Calculated properties

TaIrSi [F-43m] by WC (remark: without LO-TO splitting) → maximum zone-center phonon frequency (no LO-TO splitting) 285 cm^-1
Ac2NSeI [C2/m, no. 12] by PBEsol → static dielectric constant ε0 14
ZnNi6Mo [P4/mmm, no. 123] by HSE06 → lowest optical-branch frequency at the BZ center (negative for an imaginary mode) 140.2 cm^-1
MoSiGe [P3212, no. 153], pressurized to 9 GPa by LDA → average volume per atom 13 Å³/atom
Mg2Cd4Se5Te [Cm, no. 8] by PBEsol → formation energy per atom -0.7 eV/atom
NiPdMg2 [P4/mmm, no. 123] by LDA → formation energy per atom -0.4 eV/atom
Au2ScLuO6 [P2/m, no. 10], biaxially strained by +4.5% in the (100) plane, cell otherwise fixed by r2SCAN → mean nearest-neighbour (NN) spacing 2.075 angstrom, minimum first-shell coordination distance d_min of O 1.997 angstrom, maximum distance from O to its first-shell neighbors 2.212 angstrom
MgCa4Te5 [Immm, no. 71], -1% (001) biaxial strain by r2SCAN → lowest optical-branch frequency at the BZ center (negative for an imaginary mode) 37.33 cm^-1, mean high-frequency relative permittivity 6.229, mean long-wavelength refractive index 2.496